First-principles data

Crystal, Symmetry, Method, Result
In3AsSe3, #8, "r²SCAN+rVV10, averaged at 300 K", average hole effective mass 0.44 m_0
Tl2FeGaSe4, I-42m, "r²SCAN+rVV10, averaged at 300 K", average hole effective mass 1.12 m_0
RbMgBO3, #198, "a calculation of effective masses (r²SCAN on HSE06's structure, without spin-orbit coupling)", average hole effective mass 6.19 m_0; electron DOS mass 0.51 m_0; m*_e along the lightest axis 0.52 m_0; largest principal value of the conduction-band effective mass tensor 0.52 m_0; splitting between the lowest and next conduction bands at the conduction band minimum 1.85 eV; hole density-of-states effective mass 19.61 m_0
Hg4SiS6, #9, "a calculation of effective masses (r²SCAN on HSE06's structure, without spin-orbit coupling)", average hole effective mass 1.93 m_0; electron DOS mass 0.14 m_0; m*_e along the lightest axis 0.13 m_0; largest principal value of the conduction-band effective mass tensor 0.16 m_0; splitting between the lowest and next conduction bands at the conduction band minimum 1.48 eV; hole density-of-states effective mass 3.62 m_0